DFT results

When a single Cu adatom at an Ti-substituted close-packed step of Cu(100), with every second edge atom replaced by Ti is calculated with transition-state theory on r2SCAN+rVV10 with PBEsol's prefactor (remark: this method missed its lab check on barriers; the added element's arrangement is assumed; the prefactor is assumed, and may be tenfold off), the interlayer mass-transport rate per path, exchange mechanism, downward, at 25 °C is 5.1e+07 s⁻¹, the interlayer mass-transport rate per path, exchange mechanism, downward, at 100 °C is 4.8e+08 s⁻¹, the interlayer mass-transport rate per path, exchange mechanism, downward, at 250 °C is 6.3e+09 s⁻¹ and the interlayer mass-transport rate per path, exchange mechanism, downward, at 400 °C is 2.6e+10 s⁻¹.
When a single Ru adatom at a B step (with a triangular microfacet), with Al in every third site of its edge, of Ru(0001) is calculated with transition-state theory on PBEsol (remark: the same calculation in r2SCAN+rVV10 missed its lab check on barriers; functionals disagree on its spin; the added element's arrangement is assumed; the prefactor is assumed, and may be tenfold off), the interlayer mass-transport rate per path, exchange mechanism, downward, at 25 °C is 4e+08 s⁻¹, the interlayer mass-transport rate per path, exchange mechanism, downward, at 100 °C is 2.5e+09 s⁻¹, the interlayer mass-transport rate per path, exchange mechanism, downward, at 250 °C is 2e+10 s⁻¹ and the interlayer mass-transport rate per path, exchange mechanism, downward, at 400 °C is 6.2e+10 s⁻¹.
We ran transition-state theory on RPBE with r2SCAN+rVV10's prefactor on a single Ni adatom at a close-packed step of Mo(110) (remark: the same calculation in r2SCAN+rVV10 missed its lab check on barriers; the prefactor is assumed, and may be tenfold off) and found that its interlayer mass-transport rate per path, exchange mechanism, downward, at 25 °C is 0.00012 s⁻¹, its interlayer mass-transport rate per path, exchange mechanism, downward, at 100 °C is 0.21 s⁻¹, its interlayer mass-transport rate per path, exchange mechanism, downward, at 250 °C is 990 s⁻¹ and its interlayer mass-transport rate per path, exchange mechanism, downward, at 400 °C is 110000 s⁻¹.
When a single Rh adatom at a B-type step on Rh(111) with Ti in every other edge site is calculated with transition-state theory on RPBE with PBEsol's prefactor (remark: the same calculation in r2SCAN+rVV10 missed its lab check on barriers; the adatom is metastable, as it's lower once it enters or rearranges the surface; the added element's arrangement is assumed; the prefactor is assumed, and may be tenfold off; only a scale, as the barrier is under 3 kT), the interlayer mass-transport rate per path, exchange mechanism, downward, at 25 °C is 1.4e+11 s⁻¹, the interlayer mass-transport rate per path, exchange mechanism, downward, at 100 °C is 2.4e+11 s⁻¹, the interlayer mass-transport rate per path, exchange mechanism, downward, at 250 °C is 4.6e+11 s⁻¹ and the interlayer mass-transport rate per path, exchange mechanism, downward, at 400 °C is 6.5e+11 s⁻¹.
We ran transition-state theory on PBEsol on a single Ru adatom at a densely packed step edge of Ta(110) (remark: the same calculation in r2SCAN+rVV10 missed its lab check on barriers; the prefactor is assumed, and may be tenfold off) and found that its interlayer mass-transport rate per path, exchange mechanism, downward, at 25 °C is 1.6 s⁻¹, its interlayer mass-transport rate per path, exchange mechanism, downward, at 100 °C is 400 s⁻¹, its interlayer mass-transport rate per path, exchange mechanism, downward, at 250 °C is 230000 s⁻¹ and its interlayer mass-transport rate per path, exchange mechanism, downward, at 400 °C is 7.5e+06 s⁻¹.
We ran transition-state theory on RPBE with r2SCAN+rVV10's prefactor on Ir/Ir(111), single adatom at an A-type step with alternating Ir and Al edge atoms (remark: the same calculation in r2SCAN+rVV10 missed its lab check on barriers; the adatom is metastable, as it's lower once it enters or rearranges the surface; the added element's arrangement is assumed; the prefactor is assumed, and may be tenfold off) and found that its interlayer mass-transport rate per path, exchange mechanism, downward, at 25 °C is 1e+08 s⁻¹, its interlayer mass-transport rate per path, exchange mechanism, downward, at 100 °C is 7.7e+08 s⁻¹, its interlayer mass-transport rate per path, exchange mechanism, downward, at 250 °C is 7.7e+09 s⁻¹ and its interlayer mass-transport rate per path, exchange mechanism, downward, at 400 °C is 2.8e+10 s⁻¹.
We ran transition-state theory on r2SCAN+rVV10 with RPBE's prefactor on a single Cu atom adsorbed at the B step edge (triangular microfacet) of Co(0001) (remark: this method missed its lab check on barriers; the prefactor is assumed, and may be tenfold off; only a scale, as the barrier is under 3 kT) and found that its interlayer mass-transport rate per path, exchange mechanism, downward, at 250 °C is 8.8e+10 s⁻¹ and its interlayer mass-transport rate per path, exchange mechanism, downward, at 400 °C is 1.7e+11 s⁻¹.